Calculated properties

Within HSE06 on r2SCAN geometries, an O atom (bonded to 1 Ga and 3 Zn at 1.80 to 2.06 Å) in In-Ga-Zn oxide (amorphous, 2:1:2 metal atomic ratio) (defect-free, melt-quenched sample 1) (remark: such values missed their lab check; a learned potential made the glass; the sign means little, as η is near 1) is found to have a nuclear quadrupole coupling constant C_Q of ¹⁷O of 2.72 MHz.
Within r2SCAN+rVV10//rev-vdW-DF2, the reaction HF* + O* → OH* + F* on Co(0001) (remark: the same calculation in rev-vdW-DF2 missed its lab check; a lower minimum lies just before the saddle; the top lies below the separated reactants or products) is found to have a transition-state energy relative to the separately adsorbed reactants of -0.40 eV.
Silicon diffusion via vacancies in TiN (Fm-3m, #225) (N-site species + V_N pair, chemical-potential range cut off by elemental precipitation or spontaneous vacancies, stability against other compounds not imposed) was studied in r2SCAN (remark: this method missed its lab check; diffusion in real samples may be far faster), where its activation energy of diffusion with equilibrium vacancies, Ti-rich equals 2.71 eV and its activation energy of diffusion with equilibrium vacancies, N-rich equals 4.93 eV.
Within r2SCAN, an In atom (with a share of the trapped electrons; neighbours O at 2.12, 2.20 and 2.20 Å; nearest metal In at 2.88 Å; 5.23 Å from the defect) at interstitial H (charge -1; as a hydroxyl; nearest metals In at 2.5 Å, Ga at 2.5 Å, Ga at 2.6 Å, Zn at 2.6 Å and In at 3.1 Å) in amorphous InGaZnO4 of low density (5.53 g/cm³) (remark: a learned potential made the glass; metals trap two of the electrons, and in HSE06 such forms are almost never as stable as charge +1; includes a lasting rearrangement of the glass) is found to have an increase in s-electron count within the atomic sphere relative to the same atom without the defect of 0.21.
Within r2SCAN-D4//PBE0-D3(BJ), the gas-phase reaction GeMe3(OEt) → GeHMe3 + MeCHO (remark: not checked against measurements) is found to have a ΔH_298K for the reaction of 105.7 kJ/mol.
Within r2SCAN-D4//ωB97X-D3(BJ), the gas-phase oxidative addition Ir(MeCp) + H2O → IrH(MeCp)(OH) (remark: the same calculation in ωB97M-V missed its lab check on activation energies; strong spin-orbit coupling is left out) is found to have an enthalpy barrier at 298 K with respect to the free reactants on the singlet potential energy surface of -74.7 kJ/mol.
Within PBE0-D3(BJ)//ωB97X-D3(BJ), the appearance of H⁺ from gaseous MgH(NH2) under electron impact (co-products: Mg(NH2) + 2 e⁻) (remark: not checked against measurements) is found to have a thermochemical onset at 0 K of 16.44 eV.
Within PBEsol ΔSCF on HSE06 geometries, an O atom (bonded to 1 H at 0.98 Å, 1 Ga at 1.86 Å and 1 In at 2.10 Å; bonded to the added H; 1.3 Å into the amorphous InGaZnO4 from the interface) at an O vacancy with added 2 H (charge +4; 0.8 Å into the amorphous SiO2 from the interface) in a stack of amorphous SiO2 on an amorphous InGaZnO4 substrate (remark: atoms' shifts narrowly missed their lab check; one small model of the interface; includes a wider rearrangement of the stack; the passivant doesn't stay bonded at the defect) is found to have an oxygen 1s binding energy minus its average over the interior of the amorphous InGaZnO4 lacking the defect of 2.22 eV, an initial-state term of the O 1s XPS chemical shift, measured from the mean peak position within the amorphous InGaZnO4 layer of the model without the defect of 1.34 eV and an O 1s CLS, screening part (ref. mean line inside defect-free a-InGaZnO4) of 0.88 eV.
The band of the Hf-N stretch of NH bonded to Hf and N (mixed with the skeletal bend at NH bonded to Hf and N; one mode per cell) at the reacting site after the step O-HfCl3* + N2H4 → O-HfCl2(NHNH2)* + HCl (earlier: HfCl4 binds at O-H and loses Cl as HCl) on hydroxylated α-cristobalite SiO2(101) (single silanols, 4.9 OH/nm²) (supercell cross-section 1.6 nm²) was studied in PBEsol (remark: not checked against measurements; the product may have lower forms), where its IR band intensity per simulation cell (electric field along the surface normal) equals 2.5 km/mol.
removal of one neutral chlorine atom from NCl3⁺ in vacuum to leave NCl2⁺ was studied in ωB97M-V//ωB97X-D3(BJ) (remark: not checked against measurements), where its ΔE of dissociation at 0 K equals 1.96 eV.
an N vacancy near the interface of Si3N4 on the polar faces of GaN (1.4 Å into the amorphous Si3N4 from interface 2, the N face, (000-1), of GaN against Si3N4, at a site bonded to 3 Si) was studied in TASK (remark: one site in one model; a metastable level in HSE06; not converged with the cell's size; the same calculation in HSE06 missed its lab check), where its thermodynamic charge transition level ε(0/-1) referenced to the GaN valence band maximum equals 1.74 eV.
One H2O molecule in amorphous SiBCN with 8 at.% H (Si28B24N54C8H10 model) (at the bottleneck of one simulation cell, centered 1.7 Å from the nearest atom of the unperturbed glass, shortest guest–host contact O···B 1.63 Å) was studied in rev-vdW-DF2 on r2SCAN+rVV10 geometries (remark: not checked against measurements; the glass is a bond-switching model; for the intact gas, which may also react with the glass; the gas only turns or shifts at the saddle), where its overall permeation barrier along the optimal minimum-energy path (MEP) through the glass, referenced to the isolated gas species equals 0.33 eV and its E_a for diffusion (highest transition state on the easiest route through the glass vs. the most stable site) equals 1.44 eV.